[one-shot HSE06 on r2SCAN+rVV10 orbitals and geometries] freestanding anatase (I41/amd) TiO2 (110) slab with 4 cation layers, zero adsorbate coverage (remark: not checked against measurements; these methods wrongly put other TiO2 phases below rutile): energy relative to the bulk rutile (P42/mnm) phase = 740.6 meV per cation, energy of the crystal that it was cut from relative to the bulk rutile (P42/mnm) phase = -90.5 meV per cation